Simulation summary

Task: estimate the GGA-PBEsol result for ilmenite NaSbO3 (space group R-3) (+1% biaxial strain in the (0001) plane, other dimensions held).
Answer: average nearest-neighbor distance 2.074 Å, distance from antimony to the closest atom in its first coordination shell 2.008 Å and maximum distance from Sb to its first-shell neighbors 2.036 Å

Task: estimate the GGA-PBE result for MoCrSe6 (space group Fm-3m) (on the lattice of MoCrS6).
Answer: average nearest-neighbor distance 2.259 Å and average nearest-neighbor distance at the 2-coordinate Se site 2.295 Å

Q: What does r²SCAN give for Y-123 (YBa2Cu3O7) (+2.25% shear strain between [010] and [100])?
A: The average nearest-neighbor distance is 2.068 Å, the distance from copper to the closest atom in its first coordination shell is 1.851 Å and the maximum distance from Cu to its first-shell neighbors is 2.274 Å.

Q: What does GGA-PBEsol give for ZrTaCu2 (space group P4mm) (+3% biaxial strain in the (001) plane, other dimensions held)?
A: The average nearest-neighbor distance is 2.737 Å, the distance from copper to the closest atom in its first coordination shell is 2.673 Å and the maximum distance from Cu to its first-shell neighbors is 3.505 Å.

Q: What does r²SCAN give for LaMgGe (space group I4_1md) (on the lattice of LaAlGe)?
A: The average nearest-neighbor distance is 2.740 Å and the average nearest-neighbor distance at the 3-coordinate Mg site is 2.492 Å.

Q: What does GGA-PBEsol give for an ultrathin sheet of NbW3S8 (+2.4% uniaxial strain along a shortest lattice vector, other dimensions held)?
A: The average nearest-neighbor distance is 2.402 Å, the thickness between the outermost atoms is 3.104 Å, the distance from niobium to the closest atom in its first coordination shell is 2.445 Å and the maximum distance from Nb to its first-shell neighbors is 2.466 Å.

Task: estimate the LDA result for Fe2CoNi (space group Pmmm) (+2% biaxial strain in the (001) plane, other dimensions held).
Answer: average nearest-neighbor distance 2.394 Å, distance from iron to the closest atom in its first coordination shell 2.371 Å and maximum distance from Fe to its first-shell neighbors 2.470 Å

Q: What does GGA-PBEsol give for ordered Ba0.5Sr0.5Hf0.5Ti0.5O3 (space group F-43m) (-2.4% biaxial strain in the (001) plane, other dimensions held)?
A: The average nearest-neighbor distance is 2.112 Å, the distance from strontium to the closest atom in its first coordination shell is 2.788 Å and the maximum distance from Sr to its first-shell neighbors is 2.823 Å.

Task: estimate the GGA-PBEsol result for YSc2In2N5 (space group Immm) (+2% biaxial strain in the (100) plane, other dimensions held).
Answer: average nearest-neighbor distance 2.297 Å, distance from nitrogen to the closest atom in its first coordination shell 2.258 Å and maximum distance from N to its first-shell neighbors 2.385 Å

Q: What does GGA-PBE give for ordered Sn0.25Si0.75 (space group Pmma) (on the lattice of GeSi3)?
A: The average nearest-neighbor distance is 2.353 Å and the average nearest-neighbor distance at the 4-coordinate Sn site is 2.583 Å.

Q: What does GGA-PBE give for HfNbO4 (space group Pc) (on the lattice of HfVO4)?
A: The average nearest-neighbor distance is 2.023 Å and the average nearest-neighbor distance at the 5-coordinate Nb site is 2.034 Å.

Task: estimate the GGA-PBEsol result for Pb2YNbO6 (space group Fm-3m) (on the lattice of Ba2YNbO6).
Answer: average nearest-neighbor distance 2.211 Å and average nearest-neighbor distance at the 12-coordinate Pb site 2.980 Å